Computed values

α-cristobalite SiO2(101) with a single-silanol density of 4.9 nm⁻², loss peak (mostly the O-H stretch of weakly hydrogen-bonded OH bonded to Si; the lower in wavenumber of 2 such) in the infrared difference spectrum (after less before, reacting groups only, field normal to the surface, 20 cm-1 line width) of the step Hf-O-H* + HfCl4 → Hf-O-HfCl3* + HCl (earlier: HfCl4 binds at O-H and loses Cl as HCl, then H2O replaces the grafted group's Cl with OH, releasing HCl (three times)), slab model with a cell area of 1.6 nm² by r2SCAN+rVV10 (remark: such values missed their lab check in r2SCAN+rVV10; the product may have lower forms) → harmonic frequency 3676 cm^-1
hydrogen-terminated Si(001) 2×1 surface, band of the bend of H bonded to two Si (the lower in wavenumber of 2 such; one mode per cell) at the reacting site after the step H* + H* → H2(g) (with both atoms from the first of two neighbouring top atoms that aren't dimerised (SiH-H and SiH-H); each site atom also has an outer H), slab model with a cell area of 2.4 nm² by rev-vdW-DF2 (remark: the product may have lower forms) → harmonic frequency 558 cm^-1